Calculated properties

Within r²SCAN on HSE06 geometries, a C-on-Si antisite defect complexed with a C-on-Si antisite defect in 4H-carborundum (4H polytype, charge +1, spin 1/2, on the quasi-cubic site of Si and the quasi-cubic site of Si, about C1 symmetry, nucleus: C with 1 C at 1.56 Å and 2 Si at 1.90 to 1.91 Å, with the most spin) is found to have a net spin on the atom (in its Voronoi cell) of 0.684 electrons.